Formula	Space group	System	Method	Remark	Result
CdSn3O4	-	2D slab, +2% in-plane uniaxial strain perpendicular to the shortest lattice vector	DFT-LDA	doubtful	hole mass (harmonic mean over directions) 3.178 m_e
rutile-type magnesium difluoride	-	[110] axis strained uniaxially by +0.8%	DFT (PBE)	-	hole mass (harmonic mean over directions) 3.094 m_e; energy relative to the unstrained cell 0.235 meV/atom; uniaxial stress, positive in tension 1.375 GPa
orthorhombic zinc silicon nitride	Pna21	uniaxially strained by +3% along [010], zero transverse strain	PET-OMAD-S (machine-learned potential)	-	energy relative to the unstrained cell 9.737 meV/atom; uniaxial stress, positive in tension 9.871 GPa
Sc3Fe2Si3	Cmcm	+3.38% shear strain between [100] and [010]	DFT (PBE)	-	density of states within about 0.4 eV of the Fermi level 0.628 states/eV per atom